First-principles data

According to PET-OMAD-S (machine-learned potential), orthorhombic Pb$_{7}$CdTe$_{8}$ in Pmmm has a formation energy of -0.35 eV per atom.